First-principles data

Task: estimate the r²SCAN+rVV10 result for SiMe2Cl2 adsorbed on bare Ir(111) (coverage 0.98 per nm², intact) (remark: at best metastable, as a reacted form is lower in r2SCAN+rVV10).
Answer: shortest adsorbate–surface Cl–Ir distance 2.62 angstrom and maximum change in Si–Cl bond length upon adsorption 0.065 angstrom